DFT results

Task: estimate the r2SCAN+rVV10 result for Pd8Te (I4/mmm).
Answer: magnetic moment 0.00 μB per atom

Task: estimate the r2SCAN result for Hf2MnIr (Fm-3m).
Answer: magnetic moment 0.00 μB per atom

Task: estimate the r2SCAN result for Sr5Bi2Te2S6 (P-3m1).
Answer: magnetic moment 0.00 μB per atom

Q: What does r2SCAN give for CaNiGa2 (Cmcm)?
A: The magnetic moment is 0.00 μB per atom.

Task: estimate the r2SCAN result for LiSbO3 (Pnna).
Answer: magnetic moment 0.00 μB per atom

Q: What does r2SCAN give for Zr2Co21B6 (Fm-3m)?
A: The magnetic moment is 0.95 μB per atom.

Q: What does r2SCAN give for Zr3TlS (Cmcm)?
A: The magnetic moment is 0.00 μB per atom.

Q: What does r2SCAN give for rock-salt ThN (Fm-3m)?
A: The magnetic moment is 0.00 μB per atom.